Simulation summary

* melt-quenched amorphous InGaZnO₄ (quench rate 270 K/ps), H atom (neighbours Zn at 1.64 Å (which has 3 O), Zn at 1.79 Å (4 O); nearest O at 2.58 and 2.74 Å) at interstitial H (charge -1; as H on metal; nearest metals Zn at 1.6 Å, Zn at 1.8 Å, In at 2.7 Å, Zn at 3.2 Å and Zn at 3.6 Å): HSE06 on r2SCAN geometries (remark: such values missed their lab check, which had only other elements; a learned potential made the glass; the structure isn't a minimum in HSE06; usually not the lowest form at this charge) ²H QCC (C_Q) 0.064 MHz, electric field gradient asymmetry parameter 0.43
* amorphous indium-gallium oxide (2:1 In:Ga), H atom (of a hydroxyl; nearest O at 1.012 and 1.59 Å; its O has In at 2.20 Å (which has 5 O), In at 2.23 Å (6 O), In at 2.25 Å (6 O)) at an O vacancy holding two H (charge +2; as one H on metal and a hydroxyl; the missing O was bonded to 4 In; nearest metals In at 2.1 Å, In at 2.2 Å, In at 2.3 Å, In at 2.6 Å and In at 3.6 Å): HSE06 on r2SCAN geometries (remark: such values missed their lab check, which had only other elements; a learned potential made the glass) ²H QCC (C_Q) 0.169 MHz, electric field gradient asymmetry parameter 0.09
* amorphous In-Ga-Zn-O (In:Ga:Zn = 10:1:1), H atom (of a hydroxyl; nearest O at 1.037 and 1.43 Å; its O has In at 2.10 Å (which has 6 O), In at 2.20 Å (6 O), In at 2.27 Å (6 O)) at interstitial H (charge +1; as a hydroxyl; nearest metals In at 2.5 Å, In at 2.6 Å, In at 2.8 Å, In at 2.9 Å and In at 2.9 Å): r²SCAN (remark: such values missed their lab check, which had only other elements; a learned potential made the glass; the structure isn't a minimum in HSE06; includes a lasting rearrangement of the glass) ²H QCC (C_Q) 0.121 MHz, electric field gradient asymmetry parameter 0.15
* amorphous Ga-Zn oxide (Ga:Zn = 1:2), H atom (neighbours Ga at 1.63 Å (which has 4 O), Zn at 1.80 Å (5 O); nearest O at 2.31 and 2.44 Å) at interstitial H (charge -1; as H on metal; nearest metals Ga at 1.6 Å, Zn at 1.8 Å, Zn at 2.8 Å, Ga at 2.9 Å and Ga at 2.9 Å): LAK on r2SCAN geometries (remark: such values missed their lab check, which had only other elements; a learned potential made the glass; usually not the lowest form at this charge) ²H QCC (C_Q) 0.061 MHz, electric field gradient asymmetry parameter 0.50
* amorphous indium-zinc oxide (1:1 In:Zn), H atom (neighbours In at 1.82 Å (which has 5 O), In at 2.04 Å (5 O); nearest O at 2.37 and 2.43 Å) at interstitial H (charge -1; as H on metal; nearest metals In at 1.8 Å, In at 2.0 Å, In at 2.9 Å, In at 2.9 Å and In at 3.0 Å): r²SCAN (remark: such values missed their lab check, which had only other elements; a learned potential made the glass; usually not the lowest form at this charge) ²H QCC (C_Q) 0.043 MHz, electric field gradient asymmetry parameter 0.64
* amorphous In-Ga-Zn-O (In:Ga:Zn = 2:1:1), H atom (of a hydroxyl; nearest O at 1.012 and 1.56 Å; its O has Ga at 1.89 Å (which has 4 O), Zn at 2.17 Å (5 O), In at 2.19 Å (5 O)) at interstitial H (charge +1; as a hydroxyl; nearest metals Ga at 2.5 Å, In at 2.6 Å, In at 2.6 Å, Zn at 2.8 Å and In at 2.9 Å): LAK on r2SCAN geometries (remark: such values missed their lab check, which had only other elements; a learned potential made the glass) ²H QCC (C_Q) 0.157 MHz, electric field gradient asymmetry parameter 0.05
* amorphous In-Ga-Zn-O (In:Ga:Zn = 3:1:2), H atom (neighbours Ga at 1.73 Å (which has 3 O), Zn at 1.79 Å (3 O); nearest O at 2.71 and 2.75 Å) at an O vacancy holding one H (charge -1; as H on metal; the missing O was bonded to 1 In, 1 Ga and 2 Zn; nearest metals Zn at 1.9 Å, Ga at 1.9 Å, Zn at 2.4 Å, In at 3.2 Å and Ga at 3.4 Å): r²SCAN (remark: such values missed their lab check, which had only other elements; a learned potential made the glass; it may ionize in a larger cell; metals trap two of the electrons, and in HSE06 such forms are almost never as stable as charge +1) ²H QCC (C_Q) 0.044 MHz, electric field gradient asymmetry parameter 0.58
* amorphous In-Ga-Zn-O (In:Ga:Zn = 5:1:3), H atom (neighbours In at 1.82 Å (which has 5 O), Zn at 1.99 Å (4 O); nearest O at 2.64 and 2.67 Å) at an O vacancy holding two H (charge 0; as two H on metals; the missing O was bonded to 2 In and 1 Zn; nearest metals In at 2.1 Å, In at 2.1 Å, Zn at 2.2 Å, In at 3.2 Å and Zn at 3.2 Å): HSE06 on r2SCAN geometries (remark: such values missed their lab check, which had only other elements; a learned potential made the glass) ²H QCC (C_Q) 0.053 MHz, electric field gradient asymmetry parameter 0.20
* amorphous In-Ga-Zn-O (In:Ga:Zn = 2:2:1), H atom (of a hydroxyl; nearest O at 0.971 and 2.05 Å; its O has Ga at 1.91 Å (which has 5 O), Zn at 2.08 Å (5 O)) at interstitial H (charge +1; as a hydroxyl; nearest metals Ga at 2.4 Å, Zn at 2.5 Å, Ga at 2.5 Å, Ga at 2.8 Å and In at 2.9 Å): r²SCAN (remark: such values missed their lab check, which had only other elements; a learned potential made the glass; includes a lasting rearrangement of the glass) ²H QCC (C_Q) 0.269 MHz, electric field gradient asymmetry parameter 0.03
* amorphous indium-zinc oxide (1:3 In:Zn), H atom (neighbours Zn at 1.64 Å (which has 3 O), In at 1.89 Å (5 O); nearest O at 2.59 and 2.64 Å) at an O vacancy holding one H (charge -1; as H on metal; the missing O was bonded to 2 In and 2 Zn; nearest metals Zn at 1.8 Å, In at 2.0 Å, In at 2.3 Å, Zn at 2.4 Å and Zn at 3.3 Å): r²SCAN (remark: such values missed their lab check, which had only other elements; a learned potential made the glass; it may ionize in a larger cell; metals trap two of the electrons, and in HSE06 such forms are almost never as stable as charge +1) ²H QCC (C_Q) 0.076 MHz, electric field gradient asymmetry parameter 0.18
* amorphous In-Ga-Zn-O (In:Ga:Zn = 1:1:4), H atom (neighbours Zn at 1.67 Å (which has 3 O), Zn at 1.71 Å (3 O); nearest O at 2.94 and 2.95 Å) at an O vacancy holding two H (charge 0; as two H on metals; the missing O was bonded to 1 Ga and 2 Zn; nearest metals Zn at 1.8 Å, Zn at 1.9 Å, Ga at 2.4 Å, Zn at 3.3 Å and Ga at 3.3 Å): r²SCAN (remark: such values missed their lab check, which had only other elements; a learned potential made the glass) ²H QCC (C_Q) 0.058 MHz, electric field gradient asymmetry parameter 0.42
* amorphous In-Ga-Zn-O (In:Ga:Zn = 3:1:1), H atom (neighbours In at 1.74 Å (which has 5 O), In at 2.14 Å (4 O); nearest O at 2.62 and 2.71 Å) at interstitial H (charge -1; as H on metal; nearest metals In at 1.7 Å, In at 2.1 Å, In at 3.1 Å, In at 3.5 Å and Ga at 4.0 Å): r²SCAN (remark: such values missed their lab check, which had only other elements; a learned potential made the glass; usually not the lowest form at this charge; includes a lasting rearrangement of the glass) ²H QCC (C_Q) 0.069 MHz, electric field gradient asymmetry parameter 0.19